DFT results

MACE-MPA-0+D3(BJ) (machine-learned potential) run on HfTi3O8 in C222, no. 21, S dopant on an O site (site 1 of 3), 1 of 24 replaced finished: substitution energy = 4.01 eV
PBE+D4 run on wurtzite zinc selenide finished: calculated widest gap near the Fermi level = 1.162 eV, calculated gap between filled and empty levels = 1.162 eV [expt.: band gap 2.8 eV (wurtzite, 0 K, direct)]